Calculated properties

| Crystal | Method | Remark | Activation barrier from the separately adsorbed reactants [eV] |
|---|---|---|---|
| conversion of surface-bound cyclo[CCHCHCH(O)CHCH] to cyclo[CCCHCH(O)CHCH] by O adatoms, with OH* as co-product, on Mo(110) | optB88-vdW//rev-vdW-DF2 | the same calculation in rev-vdW-DF2 missed its lab check | 1.47 |
| the reaction CH3CHC(O)CHC* + O* → CH3CC(O)CHC* + OH* on Ru(0001) | r²SCAN+rVV10//rev-vdW-DF2 | the same calculation in rev-vdW-DF2 missed its lab check | 1.92 |
| conversion of surface-bound cyclo[C(CHCH<sub>2</sub>)CHCHCHCH] to cyclo[C(CHCH)CHCHCHCH] by O adatoms, with OH* as co-product, on Rh(211) | rev-vdW-DF2 | this method missed its lab check | 1.13 |